## Rb$_{2}$MoBr$_{6}$ (P4/mnc)
r2SCAN+U+rVV10 results
ρ: 4.32 g/cm3
formation energy with respect to competing phases: 1 meV/atom

## SrAuP (P63/mmc)
r²SCAN results
magnetization M: 0.0 μB per atom

## PbSc2Se4 (R-3m)
r²SCAN results
E$_{f}$: -1.5 eV per atom

## Sr2TiVO6 (I4/mmm)
r2SCAN+U results
maximum local magnetic moment: 0.75 Bohr magnetons
spontaneous magnetization: 0.00 T
E(lowest non-FM order) − E(FM): -18 meV per magnetic atom